Computed values

At the HSE06 on r2SCAN geometries level, a Zn atom (bonded to 4 O; to 5 O without the defect; 2.39 Å from the defect) at an O vacancy (charge +2; the missing O was bonded to 2 In and 2 Zn; nearest metals Zn at 2.4 Å, In at 2.4 Å, In at 2.4 Å, Zn at 2.9 Å and Zn at 3.4 Å) in amorphous In-Ga-Zn oxide (In:Ga:Zn = 1:1:4) (remark: such values missed their lab check; a learned potential made the glass) shows a quadrupole coupling C_Q of ⁶⁷Zn of 15.4 MHz.